compound & space group & case & theory & density of states N(E) averaged over approximately E$_F$ ± 0.4 eV [states/eV per atom] \\
\hline
In$_3$Te$_4$ & #166 & iodine substitutional on tellurium (I$_{\mathrm{Te}}$) (3-fold site), 1 out of 16 & HSE12s & 0.206 \\
Ag$_2$InSnTe$_4$ & #121 & - & HSEsol & 0.241 \\
SbTeTi & #71 & - & WC & 0.310 \\
Ag$_2$CuMg$_4$ & #166 & neutral silver vacancy (V$_{\mathrm{Ag}}$), 28-atom supercell & r²SCAN-L & 0.340 \\